Calculated properties

crystal & symmetry & method & result \\
\hline
orthorhombic ZrMnNi & Imma & r²SCAN & interband ε2 (3 eV) 16; interband ε2 (5 eV) 8.4 \\
hexagonal Mg$_3$RhAu$_2$In$_3$ & P$\bar{6}$2m & r²SCAN & interband ε2 (3 eV) 16; interband ε2 (5 eV) 4.7 \\
tetragonal La$_3$AgGa$_2$ & P4/mmm & r²SCAN & interband ε2 (0.5 eV) 27; interband ε2 (0.75 eV) 33; interband ε2 (1 eV) 41; interband ε2 (1.25 eV) 43; interband ε2 (1.5 eV) 39; interband ε2 (2 eV) 21 \\
orthorhombic TaAlB$_4$ & Immm & r²SCAN & interband ε2 (0.5 eV) 34; interband ε2 (0.75 eV) 33; interband ε2 (1 eV) 29; interband ε2 (1.25 eV) 25; interband ε2 (1.5 eV) 22; interband ε2 (2 eV) 17 \\
tetragonal RuZn$_3$ & I4/mmm & r²SCAN & interband ε2 (0.5 eV) 36; interband ε2 (0.75 eV) 24; interband ε2 (1 eV) 21; interband ε2 (1.25 eV) 24; interband ε2 (1.5 eV) 25; interband ε2 (2 eV) 16 \\
Mg8RhAg2 & Immm & r²SCAN & interband ε2 (0.5 eV) 79; interband ε2 (0.75 eV) 61; interband ε2 (1 eV) 40; interband ε2 (1.25 eV) 26; interband ε2 (1.5 eV) 16; interband ε2 (2 eV) 17 \\
WFeCo2 & P4/mmm & r²SCAN & interband ε2 (0.5 eV) 22; interband ε2 (0.75 eV) 28; interband ε2 (1 eV) 37; interband ε2 (1.25 eV) 43; interband ε2 (1.5 eV) 55; interband ε2 (2 eV) 48 \\
La3CTe2 & C2/c & r²SCAN+rVV10 & interband ε2 (3 eV) 7.3; interband ε2 (5 eV) 9.0 \\